## C54-titanium disilicide, (001)-oriented surface, 4.2 Å film
PET-OMat-S (machine-learned potential) results
surface energy: 1.63 J/m²

## W5Mo in Cmmm
rSCAN results
calculated band gap: 0.00 eV

## Te$_5$Se in P2, (100)-oriented surface, 11.6 Å film
PBE results
surface energy: 0.41 J/m²

## Ga2NP in R3m, (11-20) surface, 7.1 Å film
PBE results
ionization energy: 5.31 eV

## Nb$_2$CN in Imm2, (100)-oriented surface, 9.0 Å film
r²SCAN results
remark: doubtful: it includes the strain energy of another functional's geometry
surface energy: 2.82 J/m²

## ordered Zr$_{0.5}$Ti$_{0.5}$Si$_2$ in F222, (110)-oriented surface, 6.4 Å film
r²SCAN results
remark: doubtful: it includes the strain energy of another functional's geometry
surface energy: 2.04 J/m²

## Ba2PCl in R-3m, S substituting for Cl, 1 in 7
PBEsol results
cell parameter a: 4.566 angstrom
lattice parameter c: 22.39 angstrom
avg. dopant–NN distance (6 neighbors): 3.219 angstrom
relative variation of the volume per atom: -0.692 %

## HfTiSnSiO$_8$ in I$\bar{4}$m2
PBE+U results
remark: doubtful: the cell and its end members may not have kept one structure
mixing enthalpy with respect to I$\bar{4}$m2 Hf$_2$SnSiO$_8$ and I$\bar{4}$m2 Ti$_2$SnSiO$_8$: -18.29 meV/atom

## Ti$_2$Nb$_2$C$_3$N in I4/mmm
PET-OMat-S (machine-learned potential) results
VRH shear modulus G: 171.9 GPa
Young's modulus E in the Hill approximation: 427.0 GPa
largest normal-mode wavenumber at the simulation cell's Brillouin-zone center: 696.5 cm⁻¹
mixing enthalpy with respect to P4/mmm TiNbN$_2$ and P4/mmm TiNbC$_2$: -38.01 meV/atom

## InGaAl4P6 in Cm
PET-OMAD-S (machine-learned potential) results
volume per atom: 21.1 Å³ per atom

## ordered SnSe$_{0.5}$Te$_{0.5}$ in C2/m, nanosheet, 1 layer
LDA results
conduction band minimum below the vacuum level: 3.74 eV

## FeNiB$_2$ in Pmn2$_1$, (100)-oriented surface, 6.1 Å film
PBE results
remark: doubtful
mean nearest-neighbour distance: 1.926 angstrom
film thickness measured between the outermost atomic centers: 4.658 angstrom
smallest interatomic separation: 1.787 angstrom

## Cu$_4$Zn$_2$HfTiSe$_8$ in C2
RPBE results
remark: doubtful: it includes the strain energy of another functional's geometry
mixing enthalpy with respect to I$\bar{4}$ Cu$_2$ZnHfSe$_4$ and I$\bar{4}$ Cu$_2$ZnTiSe$_4$: 0.673 meV/atom

## InGa2N3 in Cmc21, (100) surface, 5.0 Å film
PBEsol results
mean nearest-neighbour distance: 1.902 angstrom
film thickness measured between the outermost atomic centers: 3.569 angstrom
smallest interatomic separation: 1.834 angstrom

## ZrWC$_2$ in R$\bar{3}$m
PBEsol results
cell parameter a: 3.169 angstrom
lattice parameter c: 15.57 angstrom

## Cd2Ti3O8 in R-3m
r²SCAN results
volume per atom: 12.8 Å³ per atom

## LiGe$_2$N$_3$ in Cmc2$_1$
LDA results
remark: doubtful: it includes the strain energy of another functional's geometry
formation energy: -0.72 eV atom⁻¹

## In5GaTe4Se2, sheet
PBE results
remark: doubtful: it includes the strain energy of another functional's geometry
formation energy: -0.40 eV atom⁻¹

## rhombohedral gallium trifluoride, neutral Cu interstitial (Cu$_{i}$), 32-atom cell
r²SCAN results
remark: doubtful
net μ$_{spin}$ per cell: 0.403 μB
maximum local spin moment: 0.010 μB

## Ta$_2$WSi$_6$ in C222, (001)-oriented surface, 6.5 Å film
PBE results
density of electronic states g(E) within roughly 0.2 eV on either side of the Fermi level: 0.767 states/eV per atom

## insoluble anhydrite (calcium sulphate), (001)-oriented surface, 10.5 Å film
PBEsol results
surface energy: 0.36 J/m²

## HfTa2C3 in Immm, neutral Ta vacancy, 30-atom cell
r²SCAN results
density of electronic states g(E) within roughly 0.4 eV on either side of the Fermi level: 0.218 states/eV per atom

## ordered Ga$_{0.75}$Al$_{0.25}$As in P3m1, (11$\bar{2}$0)-oriented surface, 4.0 Å film
r²SCAN results
mean nearest-neighbour distance: 2.389 angstrom
film thickness measured between the outermost atomic centers: 2.428 angstrom
smallest interatomic separation: 2.385 angstrom

## Si$_7$Ge$_6$Sn in Cm, neutral vacancy on the Si sublattice (V$_{Si}$) (site 7 of 7), 42-atom cell, from the pure elements
SevenNet-0 (machine-learned potential) results
remark: doubtful: a label or description may not fit the structure that was computed
formation energy E$_f$: 0.33 eV